Computed values

Ni_2 supported on the 0.25 ML (2×2) phase of hcp-bound O on Ru(0001), lowest in energy among the flat-lying isomers by r²SCAN+rVV10 (remark: the slab's magnetism may be an artefact) => min. d(Ni–Ni), intracluster 2.29 Å, d_min(O_surf) 1.95 Å, q_B(cluster) 0.55 e, net spin magnetisation of the cluster by Hirshfeld partitioning 1.8 μB, binding energy of the cluster to the surface, relative to the free cluster in the same frozen geometry (positive if bound) 5.52 eV
cluster of 2 Ni atoms on Cu(111), lowest in energy among the flat-lying isomers by r²SCAN+rVV10 => min. d(Ni–Ni), intracluster 2.25 Å, d_min(Cu_surf) 2.35 Å, q_B(cluster) 0.07 e, net spin magnetisation of the cluster by Hirshfeld partitioning 1.8 μB, binding energy of the cluster to the surface, relative to the free cluster in the same frozen geometry (positive if bound) 4.75 eV
supported Ni_2 cluster on bare TiN(100), lowest in energy among the flat-lying isomers by r²SCAN+rVV10 => min. d(Ni–Ni), intracluster 2.28 Å, d_min(N_surf) 1.80 Å, q_B(cluster) -0.33 e, net spin magnetisation of the cluster by Hirshfeld partitioning 1.0 μB, binding energy of the cluster to the surface, relative to the free cluster in the same frozen geometry (positive if bound) 4.51 eV
Ni_3 cluster supported on a WSe2 monolayer, lowest in energy among the flat-lying isomers by r²SCAN+rVV10 (remark: the flat form isn't level) => min. d(Ni–Ni), intracluster 2.38 Å, d_min(Se_surf) 2.20 Å, q_B(cluster) 0.21 e, net spin magnetisation of the cluster by Hirshfeld partitioning 0.0 μB, binding energy of the cluster to the surface, relative to the free cluster in the same frozen geometry (positive if bound) 4.50 eV
Ni_5 cluster supported on a WS2 monolayer, lowest in energy among the flat-lying isomers by r²SCAN+rVV10 => min. d(Ni–Ni), intracluster 3.00 Å, d_min(S_surf) 2.06 Å, q_B(cluster) 1.58 e, net spin magnetisation of the cluster by Hirshfeld partitioning 0.0 μB, binding energy of the cluster to the surface, relative to the free cluster in the same frozen geometry (positive if bound) 10.40 eV
Ni_5 cluster supported on a MoS2 monolayer, energetically best mounded or standing shape by r²SCAN+rVV10 => min. d(Ni–Ni), intracluster 2.33 Å, d_min(S_surf) 2.08 Å, q_B(cluster) 1.33 e, net spin magnetisation of the cluster by Hirshfeld partitioning 0.5 μB, binding energy of the cluster to the surface, relative to the free cluster in the same frozen geometry (positive if bound) 9.42 eV
supported Ni_3 cluster on bare GaN(10-10), lowest in energy among the flat-lying isomers by r²SCAN+rVV10 => min. d(Ni–Ni), intracluster 2.24 Å, d_min(N_surf) 1.89 Å, q_B(cluster) 0.38 e, net spin magnetisation of the cluster by Hirshfeld partitioning 2.2 μB, binding energy of the cluster to the surface, relative to the free cluster in the same frozen geometry (positive if bound) 6.09 eV